First-principles data

| crystal | space group | case | functional | remark | quadrupole coupling eQVzz/h of ⁵³Cr [MHz] |
|---|---|---|---|---|---|
| β-Si3N4 | P63/m | Cr_Si defect, charge -2, spin 2, about Cs symmetry, nucleus: Cr with 4 N at 1.94 to 2.00 Å, part of the defect and with the most spin | PBEsol on HSE06 geometries | not checked against measurements; the sign means little, as η is near 1 | 31.0 |
| 4H-SiC | - | Cr_Si defect, 4H polytype, charge -2, spin 2, on the quasi-cubic site of Si, about C3v symmetry, nucleus: Cr with 4 C at 2.05 to 2.07 Å, part of the defect and with the most spin | r2SCAN on HSE06 geometries | not checked against measurements | -37.5 |